Computed values

Compound	Space group	Method	Result
ScRh$_2$Sb	Fm$\bar{3}$m, cubic	r²SCAN	nearest neighbours (Rh–Sb) 2.78 Å; nearest neighbours (Sc–Rh) 2.78 Å
Sr$_5$Si$_2$Bi	I4/mcm, tetragonal	r²SCAN	nearest neighbours (Si–Si) 2.57 Å; nearest neighbours (Sr–Si) 3.23 Å; nearest neighbours (Sr–Bi) 3.55 Å
C$_{15}$H$_{22}$AlNO	P$\bar{1}$, triclinic	r2SCAN+rVV10	nearest neighbours (H–C) 1.08 Å; nearest neighbours (C–C) 1.22 Å; nearest neighbours (N–C) 1.34 Å; nearest neighbours (C–O) 1.47 Å; nearest neighbours (Al–O) 1.89 Å
C$_{13}$H$_{10}$O$_4$S$_2$	P2$_1$/m, monoclinic	r2SCAN+rVV10	nearest neighbours (C–H) 1.08 Å; nearest neighbours (C–O) 1.21 Å; nearest neighbours (C–C) 1.38 Å; nearest neighbours (O–S) 1.45 Å; nearest neighbours (C–S) 1.70 Å
Ca2Ag	I4/mcm	r²SCAN	nearest neighbours (Ca–Ag) 3.22 Å
V3SBr6Cl	Cm	r2SCAN+U+rVV10	nearest neighbours (V–S) 2.34 Å; nearest neighbours (V–Br) 2.52 Å; nearest neighbours (V–Cl) 2.54 Å
TiTaCo	Fmmm, orthorhombic	r²SCAN	nearest neighbours (Co–Co) 2.52 Å; nearest neighbours (Ti–Co) 2.55 Å; nearest neighbours (Ta–Co) 2.57 Å
RuPd3Pt12	P4/mmm	r²SCAN	nearest neighbours (Pt–Pt) 2.75 Å; nearest neighbours (Ru–Pt) 2.75 Å; nearest neighbours (Pd–Pt) 2.78 Å
Nd$_6$RuBr$_{10}$	P$\bar{1}$, triclinic	r2SCAN+rVV10	nearest neighbours (Nd–Ru) 2.71 Å; nearest neighbours (Nd–Br) 2.88 Å
C11H12O7S	P21/m	r2SCAN+rVV10	nearest neighbours (H–O) 0.99 Å; nearest neighbours (C–H) 1.08 Å; nearest neighbours (C–O) 1.22 Å; nearest neighbours (C–C) 1.39 Å; nearest neighbours (O–S) 1.53 Å
K$_2$CaThF$_8$	I$\bar{4}$m2, tetragonal	r²SCAN	nearest neighbours (Th–F) 2.35 Å; nearest neighbours (Ca–F) 2.42 Å; nearest neighbours (K–F) 2.62 Å
SrLaCuOsO$_6$	P1, triclinic	r2SCAN+U	nearest neighbours (Os–O) 1.94 Å; nearest neighbours (Cu–O) 1.97 Å; nearest neighbours (La–O) 2.40 Å; nearest neighbours (Sr–O) 2.49 Å
CaPtGa$_4$	Cmcm, orthorhombic	r²SCAN	nearest neighbours (Pt–Ga) 2.47 Å; nearest neighbours (Ga–Ga) 2.70 Å; nearest neighbours (Ca–Ga) 2.90 Å
Sr$_2$Se$_3$	C2/c, monoclinic	r2SCAN+rVV10	nearest neighbours (Se–Se) 2.46 Å; nearest neighbours (Sr–Se) 3.03 Å
Cs$_3$I$_2$F	Cmcm, orthorhombic	r2SCAN+rVV10	nearest neighbours (Cs–F) 2.78 Å; nearest neighbours (Cs–I) 3.85 Å
BaCuZnP$_2$	C2/m, monoclinic	r²SCAN	nearest neighbours (Cu–P) 2.36 Å; nearest neighbours (Zn–P) 2.40 Å; nearest neighbours (Ba–P) 3.21 Å
Y$_8$Pd$_2$Zn	C2/m, monoclinic	r²SCAN	nearest neighbours (Y–Pd) 2.77 Å; nearest neighbours (Y–Zn) 3.07 Å
Mg2Ni7Al12	P-6	r²SCAN	nearest neighbours (Ni–Al) 2.39 Å; nearest neighbours (Mg–Ni) 2.78 Å
Ag6ZnGa	P-1	r²SCAN	nearest neighbours (Ag–Zn) 2.68 Å; nearest neighbours (Ag–Ga) 2.69 Å
Na$_6$Ge$_2$Se$_7$	C2/c, monoclinic	r2SCAN+rVV10	nearest neighbours (Ge–Se) 2.33 Å; nearest neighbours (Na–Se) 2.82 Å
HfMn$_6$Ge$_6$	P6/mmm, hexagonal	r²SCAN	nearest neighbours (Mn–Ge) 2.50 Å; nearest neighbours (Ge–Ge) 2.62 Å; nearest neighbours (Hf–Ge) 2.75 Å
Ti2Pd9Al	P4/mmm	r²SCAN	nearest neighbours (Ti–Pd) 2.70 Å; nearest neighbours (Pd–Pd) 2.74 Å; nearest neighbours (Pd–Al) 2.75 Å
C$_{18}$H$_{14}$FNO$_4$	P2$_1$, monoclinic	r2SCAN+rVV10	nearest neighbours (C–H) 1.08 Å; nearest neighbours (C–O) 1.22 Å; nearest neighbours (C–F) 1.36 Å; nearest neighbours (C–C) 1.37 Å; nearest neighbours (C–N) 1.40 Å
MgAuAl$_4$Ge$_2$	R$\bar{3}$m, rhombohedral	r²SCAN	nearest neighbours (Al–Ge) 2.56 Å; nearest neighbours (Au–Al) 2.56 Å; nearest neighbours (Mg–Ge) 2.90 Å
Ca$_2$Pd$_4$AuAs$_3$	P$\bar{4}$m2, tetragonal	r²SCAN	nearest neighbours (Pd–As) 2.37 Å; nearest neighbours (Pd–Au) 2.65 Å; nearest neighbours (Ca–Pd) 3.19 Å
Ta4ZnC2P	P-6m2	r²SCAN	nearest neighbours (Ta–C) 2.16 Å; nearest neighbours (Ta–P) 2.53 Å; nearest neighbours (Ta–Zn) 2.83 Å
Cs$_3$Ac$_2$PaTe$_6$	C2/m, monoclinic	r2SCAN+rVV10	nearest neighbours (Pa–Te) 3.20 Å; nearest neighbours (Ac–Te) 3.34 Å; nearest neighbours (Cs–Te) 3.79 Å
BaIn$_2$	P6$_3$/mmc, hexagonal	r²SCAN	nearest neighbours (In–In) 3.11 Å; nearest neighbours (Ba–In) 3.47 Å
Mg$_5$RhIr$_2$	Pbam, orthorhombic	r²SCAN	nearest neighbours (Mg–Rh) 2.58 Å; nearest neighbours (Mg–Ir) 2.71 Å
Ca$_2$Pd$_6$Te	C2/m, monoclinic	r²SCAN	nearest neighbours (Pd–Te) 2.58 Å; nearest neighbours (Ca–Pd) 2.98 Å
beta-LiPb	-	r²SCAN	nearest neighbours (Li–Pb) 3.07 Å
La$_2$ZrN$_2$S$_2$	I4/mmm, tetragonal	r²SCAN	nearest neighbours (Zr–N) 2.14 Å; nearest neighbours (Zr–S) 2.62 Å; nearest neighbours (La–N) 2.77 Å